* HfSi2 [Cmcm], C49 structure, axes c < a < b, in tension along [100], other stresses relaxed: r2SCAN (remark: not checked against measurements; in r2SCAN an instability sets in before the peak) ε_eng at peak tensile stress 22.5 %
* BeSe [F-43m, no. 216], in tension along [100], other stresses relaxed: r2SCAN (remark: not checked against measurements; in r2SCAN an instability sets in before the peak) ε_eng at peak tensile stress 50 %